Computed values

Calculations on a neutral Zr antisite on the Nb site in ZrNbO<sub>4</sub> [C2/m, No. 12] (36-atom cell, from the pure elements) with TM (remark: doubtful: it includes the strain energy of another functional's geometry) yield an E<sub>form</sub> of -2.36 eV.
Calculations on a neutral Cu antisite on the Rh site in RhCu [P4/nmm, No. 129] (32-atom cell, Rh-rich) with PBEsol yield an E<sub>form</sub> of 0.05 eV.
With PET-OMat-S (machine-learned potential), we obtain for a neutral N interstitial in Mn2AuC [P63/mmc] (32-atom cell, from the pure elements) an E<sub>form</sub> of 1.57 eV.
Calculations on a neutral La antisite on the Pt site (site 1 of 3) in La<sub>2</sub>Pt<sub>4</sub>GeSi<sub>3</sub> [P-4m2, No. 115] (30-atom cell, from the pure elements) with r2SCAN+SOC yield an E<sub>form</sub> of 2.59 eV.